Computed values

interstitial O near the interface of orthorhombic Hf0.5Zr0.5O2(100) on amorphous SiO2, 1.0 Å into the amorphous SiO2 from interface 2, bonded to 1 O at charge +2, bonded to 1 Hf + 1 Si at charge -2 by DFT-HSE06 (remark: one site in one model; a metastable level; includes a wider rearrangement of the stack; the defect moves or rebonds away from this site; its depth differs with its charge; this method missed its lab check; includes rebonding) → frozen-geometry +1 → +2 transition level above the valence-band top of orthorhombic Hf0.5Zr0.5O2 -0.04 eV, reorganization energy in the final charge state, q = +1 → +2 2.54 eV, mass-weighted displacement ΔQ between charge states +2 and +1 12.4 amu^½ Å